When the ligand transfer F* + BCl3 → Cl* + BFCl2, which hands Cl to a top Si atom (originally bonded to 3 O and 1 F) on (101) surface of α-cristobalite SiO₂ with 4.9 F/nm² (lateral cell area of 1.63 nm²) is calculated with ωB97M-V//r²SCAN+rVV10 with a CCSD(T) cluster correction (remark: r2SCAN+rVV10 missed its lab check on barriers), the reaction barrier with respect to the adsorbed reactant is 1.59 eV, the transition-state energy relative to the separated reactants is 1.25 eV, the activation energy of the reverse reaction, measured from the adsorbed products is 1.61 eV and the effective activation energy Ea,eff (largest uphill climb from any state to a later one, desorption included) is 1.59 eV.
When Cl at the C position complexed with a vacant Si site in 4H-silicon carbide (4H polytype, charge +1, spin 1, on the hexagonal site of Si and the quasi-cubic site of C, about Cs symmetry, nucleus: C with 3 Si at 1.82 to 1.83 Å, 3.33 Å from the atom with the most spin) is calculated with r²SCAN on HSE06 geometries (remark: in a test radical the isotropic part was over 25% off the all-electron value), the A_iso(¹³C) is 66.1 MHz and the dipolar part of the ¹³C hyperfine interaction, (A∥ − A_iso)/2 is 19.4 MHz.
We ran ωB97M-V//ωB97X-D3(BJ) on SnF₄(OH₂)⁻(g, loosely bound complex) → SnF₃(OH₂)(g) + F⁻(g) (remark: not checked against measurements) and found that its dissociation energy D_0 is 3.60 eV.
When O interstitial in amorphous In-Ga-O (In:Ga = 2:1) (charge -2, as an oxide ion, with O bonded to Ga at 1.93 Å, In at 2.21 Å, In at 2.22 Å, In at 2.52 Å) is calculated with r2SCAN (remark: a learned potential made the glass), the highest defect-mode frequency in the harmonic, fixed-host approximation is 546 cm^-1 and the net Bader charge of that oxygen atom is -1.32 e.
We ran transition-state theory on r²SCAN+rVV10 on the reaction [C6H15O3Si]* + HfCl4 → Cl* + [C6H15O3Si]HfCl3* at a full inhibitor layer of trimethoxy(propyl)silane (bound by Si(nPr)(OMe)3 → SiC6H15O3* + ½ H2; 1.9 per nm²) on bare Ru(0001) slab (A = 1.57 nm², P = 10 Pa) (remark: not checked against measurements; from a constrained structure, not a true saddle; other bonds change too; the product can fall back, so it assumes a further step that takes 1 s; with estimated vibrations) and found that its log10 of the net rate per site in s⁻¹ at 150 °C, ignoring competing reactions is 0.3, its log10 of the net rate per site in s⁻¹ at 250 °C, ignoring competing reactions is -2.3 and its log10 of the net rate per site in s⁻¹ at 350 °C, ignoring competing reactions is -4.0.
We ran r²SCAN+rVV10 on WF₆ adsorbed on the clean Al(111) surface (molecularly adsorbed at 0.91 per nm²) (remark: partly dissociated, with a bond stretched by over 18%; at best metastable, as a reacted form is lower in r2SCAN+rVV10) and found that its change in surface work function due to the adsorbate is 0.95 eV and its modulus of the adsorbate's Hirshfeld-projected spin magnetic moment is 0.83 μB.
We ran PBE0-D3(BJ)//ωB97X-D3(BJ) on gas-phase negative ion formation via e⁻ + MoOCl₃ → MoOCl₂⁻ + Cl (remark: not checked against measurements) and found that its reaction threshold energy from thermochemistry at 0 K is 1.37 eV.
We ran r2SCAN on an O atom (bonded to 1 In and 2 Ga; 3.87 Å from the defect) at interstitial H (charge -1; as a hydroxyl; nearest metals Ga at 2.4 Å, Ga at 2.6 Å, Zn at 2.9 Å, In at 2.9 Å and Zn at 3.0 Å) in amorphous InGaZnO4 (remark: not checked against measurements; a learned potential made the glass; it may ionize in a larger cell; metals trap two of the electrons, and in HSE06 such forms are almost never as stable as charge +1; includes a lasting rearrangement of the glass; without the cell's charged background, about 0.2 eV higher per unit of positive charge; with the core hole its sign may differ) and found that its initial-state contribution to the O 1s binding energy shift from the average over O atoms in the defect-free film is 0.05 eV and its ΔEB(O 1s, initial state) with respect to the same site in the defect-free cell is -0.58 eV.
When an isolated pair of neutral Ne and La atoms (lowest electronic state found, relative to the separate atoms) is calculated with scalar-relativistic Hartree-Fock (remark: not checked against measurements), the E_int at R = 0.2 Å is 9915.8 eV, the E_int at R = 0.25 Å is 6103.0 eV, the E_int at R = 0.3 Å is 4050.0 eV, the E_int at R = 0.35 Å is 2810.7 eV, the E_int at R = 0.4 Å is 1986.5 eV and the E_int at R = 0.45 Å is 1432.9 eV.
When K adatom on freestanding h-BN (monolayer) with a four-atom pore, made by removing one N and its three neighbours, with all 6 rim atoms replaced by O is calculated with r²SCAN+rVV10 (remark: this method missed its lab check), the depth of the deepest binding site below the free-atom energy (positive if bound) is 1.03 eV, the saddle-point energy for passing through, measured from the free-atom limit is -0.86 eV, the ΔE at the most stable site vs. bulk K is -0.11 eV, the energy at the through-sheet saddle point with respect to bulk potassium is 0.06 eV, the energy at the most stable site relative to an adatom on the pristine sheet is -0.83 eV and the ΔETS for passing through the sheet (ref. adatom on pristine sheet) is -0.66 eV.
When the 15 non-hydroxyl O atoms (those within 4 Å of the defect) at interstitial H (charge +1; as a hydroxyl; nearest metals Ga at 2.4 Å, In at 2.7 Å, Ga at 2.8 Å, In at 2.9 Å and In at 3.1 Å) in non-crystalline In-Ga oxide of metal composition In:Ga = 1:1 is calculated with r2SCAN (remark: not checked against measurements; a learned potential made the glass; includes a lasting rearrangement of the glass; without the cell's charged background, about 0.2 eV higher per unit of positive charge), the mean initial-state O 1s core-level shift (CLS) in binding energy vs. the same atoms without the defect is 0.15 eV.
When the surface dissociation step CH₃N(CH₃)CH₂CHN(CH₂)CH₃* + * → CH₃N(CH₃)CH₂CN(CH₂)CH₃* + H* on Al/Co-terminated CoAl(110) is calculated with harmonic transition-state theory on rev-vdW-DF2 (remark: this method missed its lab check on barriers), the log₁₀ of the forward rate constant kf (s⁻¹) at 200 °C is 8.4, the log₁₀ of the forward rate constant kf (s⁻¹) at 300 °C is 9.3, the log₁₀ of the forward rate constant kf (s⁻¹) at 400 °C is 10.0 and the 300 °C reverse rate constant per site at unit coverages, log10(k/s⁻¹) is 5.0.
We ran ωB97M-V//ωB97X-D3(BJ) on the ionizing electron–CF₃NO collision in the gas phase that yields the CF₃ cation, a neutral NO fragment and 2 free electrons (parent molecule: trifluoronitrosomethane) and found that its reaction threshold energy from thermochemistry at 0 K is 10.65 eV.
We ran ωB97X-D3(BJ) on the reactant-side complex (gas-phase ligand exchange, VOCl₃ + AlH₃ → VH(O)Cl₂ + AlH₂Cl) (multiplicity: singlet) and found that its V-Cl bond length (bond that breaks during the reaction) is 2.16 Å, its vanadium-chlorine bond order from Mayer analysis for the bond that the reaction breaks is 1.16, its Al-H bond length (bond that breaks during the reaction) is 1.78 Å, its aluminum-hydrogen bond order from Mayer analysis for the bond that the reaction breaks is 0.36, its V-H bond distance (bond that forms during the reaction) is 1.74 Å and its Mayer bond order (MBO) of the V–H bond created during the reaction is 0.56.
We ran r²SCAN + spin-orbit coupling on platinum germanide (Pt₃Ge₂) (space group Cmcm, #63) (r2SCAN-optimized geometry with lattice parameters a < c < b) and found that its ballistic-limit conductance per cross-sectional area, current crossing the (001) plane is 0.482 ×10¹⁵ S/m², its ballistic-limit conductance per cross-sectional area, current crossing the (100) plane is 0.692 ×10¹⁵ S/m², its ballistic-limit conductance per cross-sectional area, current crossing the (010) plane is 0.459 ×10¹⁵ S/m², its ballistic-limit conductance per cross-sectional area, current crossing the (110) plane is 0.673 ×10¹⁵ S/m², its ballistic-limit conductance per cross-sectional area, current crossing the (101) plane is 0.649 ×10¹⁵ S/m² and its ballistic-limit conductance per cross-sectional area, current crossing the (011) plane is 0.477 ×10¹⁵ S/m².
When the reaction [C2H2N3]* + Mo(CO)6 → [C2H2N3]Mo(CO)5* + CO at a full inhibitor layer of 1,2,4-triazole (bound by triazole + OH* → C2H2N3* + H2O; 2.7 per nm²), less one molecule per cell, on amorphous Al2O3 with 7.2 OH per nm² (1.11 nm² cell) is calculated with optB88-vdW//r²SCAN+rVV10 (remark: not checked against measurements; one patch of a glass that a learned potential made; the separated products may be too high; the slab has a lower form), the net reaction energy with reactants and products at infinite separation is 0.10 eV.